LDA gives a (11-20)-oriented rhombohedral ordered ZnS0.6Se0.4 surface in R3m (5.7 Å thick) an electron affinity of 3.77 eV.
PBEsol gives a (0 1 0)-oriented orthorhombic platinum silicide surface (9.0 Å thick) a density of states N(E) averaged over approximately E_F ± 0.2 eV of 0.336 states/eV per atom.
PBE+D3(BJ) gives BiInSe3 in C2/m an average spacing between neighboring layers of 9.334 angstrom.
optB88-vdW predicts that a (1 1 0)-oriented tetragonal MgZrRuIn surface in P4mm (6.9 Å thick) has a density of states N(E) averaged over approximately E_F ± 0.2 eV of 0.783 states/eV per atom.
PBEsol predicts that Cd6S3TeSe2 in P31m (remark: doubtful: it includes the strain energy of another functional's geometry) has a ΔE_mix vs. P3m1 Cd2SSe and P3m1 Cd2STe of -0.785 meV per atom.
r²SCAN gives tetragonal Hf2Pd in I4/mmm (remark: doubtful: the run may have ended in a false, metastable or unconverged electronic or spin state) a density of states N(E) averaged over approximately E_F ± 0.2 eV of 1.516 states/eV per atom and an average Fermi velocity of 2.630 10⁵ m/s.
PET-OMat-S+D3(BJ) (machine-learned potential) gives a (11-20)-oriented trigonal Ga3SbAs2 surface in P3m1 (6.3 Å thick) a surface energy per unit area of 0.73 J/m².
PBEsol predicts that a (010) film of KO3Cl (approximately 8 Å thick) has an electron affinity of 1.60 eV.
LDA gives a (1 1 0)-oriented CsCl-type LiAg surface (11.2 Å thick) (remark: doubtful: it includes the strain energy of another functional's geometry) a surface energy per unit area of 0.79 J/m².
PET-MAD-S 1.6 (machine-learned potential) predicts that orthorhombic ordered Zr0.5Ti0.5Si in Pmn2_1 has a volume of 16.3 Å³/atom.
r2SCAN+rVV10 gives vanadium on the W site (next to 6 S) in trigonal ordered WS1.5Se0.5 in P3m1 (25% V doping) a total magnetic moment per cell of 0.950 μ_B and a largest local magnetic moment (spin contribution) of 0.983 μ_B.
As measured, HfC (phase not stated) has a mean surface energy of 2.13 J/m² (1723 K, multiphase equilibrium). SevenNet-l3i5 (machine-learned potential) predicts that a (1 1 0)-oriented rock-salt hafnium carbide surface (4.9 Å thick) has a surface energy per unit area of 3.30 J/m².
LDA predicts that the (110) surface of L10 NiFe in P4/mmm (7.1 Å film) has a calculated electronic band gap of 0.00 eV.
PBEsol gives a neutral Sn-on-Se antisite in orthorhombic SnSSe in Imma (pure-element reservoirs, 24-atom supercell) a ΔE_f of 0.88 eV.
r2SCAN+D3(BJ) predicts that Hg on the Ga site (site 2 of 4) in trigonal ordered GaTe0.25Se0.5S0.25 in P3m1 (sublattice concentration 1/16) has a substitution energy of 1.30 eV.
HSE06@PBE predicts that HfZrBr4Cl4 in P2 has a calculated electronic band gap of 4.37 eV.
LDA gives In on the Sn site in monoclinic ordered Sn0.5Ge0.25Si0.25O2 in C2/m (sublattice concentration 1/6) a substitution energy of 2.13 eV.
PET-OMat-S (machine-learned potential) predicts that a (11-20)-oriented trigonal CaGaAl2As surface in P3m1 (4.2 Å thick) has a surface energy per unit area of 0.65 J/m².
TPSS predicts that Pt2GeSi in Pm has a density of states N(E) averaged over approximately E_F ± 0.4 eV of 0.270 states/eV per atom.
r²SCAN gives monoclinic Si6GeC5 in Pm a density of states N(E) averaged over approximately E_F ± 0.4 eV of 0.075 states/eV per atom.
PBEsol gives a (0001)-oriented α-quartz silica surface (9.1 Å thick) a mean nearest-neighbor separation of 1.593 angstrom, a slab thickness d between the centres of the outermost atoms of 8.159 angstrom and a shortest interatomic distance d_min of 1.521 angstrom.
PBE predicts that a (0001)-oriented ilmenite-type lithium tantalate surface (19.3 Å thick) has a surface energy per unit area of 0.21 J/m².
PBEsol predicts that ScLa2FeO6 in R-3 (remark: not the ground state) has a reciprocal of the direction-averaged inverse hole effective mass of 1.113 m_0 and a highest zone-center phonon frequency of the computed cell of 678.6 cm⁻¹.
AM05 gives ZnB2CSi in Pmn21 a calculated electronic band gap of 0.00 eV.